Computed values

compound	space group	method	result
Pm-3m Sc3InN(110) deposited on Pm-3m LaAlO3(110)	-	r2SCAN+rVV10	shortest interatomic distance across the interface 2.01 Å; interface dipole potential step ΔV 0.0658 eV
Cmcm NbB(001) on P-3c1 Mg4Ta2O9(0001)	-	r2SCAN+rVV10	shortest interatomic distance across the interface 2.20 Å; interface dipole potential step ΔV 1.51 eV
Hf4N3 (hafnium nitride)	No. 160	r²SCAN	density ρ 13.57 g/cc; energy above the convex hull of competing phases 53 meV atom⁻¹; crystal binding energy relative to isolated atoms 7.39 eV atom⁻¹; DOS at E_F 0.38 per eV per atom
film of Cmcm InPO4(010) on P-3m1 BaMg2P2(10-11)	-	r2SCAN+rVV10 with HSE06 band edges	VBO (InPO4 relative to BaMg2P2) -3.25 eV; CBO (InPO4 relative to BaMg2P2) -0.477 eV